DFT results

WSnS2Se2 [P-6m2] (on the lattice of WVS2Se2) was studied in PBE+D3(BJ), where its D(E) averaged from about 0.2 eV below to about 0.2 eV above E_F equals 0.116 states/eV per atom.

Within GGA-PBEsol, Co₂Fe₂Ni [I4mm, tetragonal] is found to have a net magnetic moment μ of 1.83 μ_B/atom.